First-principles data

rev-vdW-DF2 run on WTaSe3Te in P3m1, #156, biaxial ε_∥ = -2.4%, (0001) plane finished: density of states within about 0.2 eV of the Fermi level = 0.494 states/eV per atom, energy relative to the unstrained cell = 16.75 meV/atom, mean in-plane stress, positive in tension = -5.002 GPa
PET-OMat-S (machine-learned potential) run on ordered Ta0.5Nb0.5C in P-6, #174 finished: bulk modulus = 246 GPa
MACE-MPA-0 (machine-learned potential) run on In2GaPAs2 in P3m1, #156 finished: formation energy = -0.26 eV/atom
PBE+D3(BJ) run on ordered Hg0.5Cd0.5Te in R3m, #160 (remark: doubtful) finished: volume = 35.6 Å³/atom